First-principles data

Calculations on a pair made of a Nb-on-Zr substitution and a F-on-O substitution in m-ZrO2 (charge +1, spin 1/2, on the O site with 3 Zr at a mean 2.09 Å, about C1 symmetry, nucleus: Zr with 7 O at 2.05 to 2.29 Å, 3.37 Å from the atom with the most spin) with PBEsol on HSE06 geometries (remark: hardly checked against measurements for such a metal; the isotropic part lacks core polarization) yield a Zr-91 spin-dipolar hyperfine constant A_dip (A∥ = A_iso + 2A_dip) of -0.62 MHz.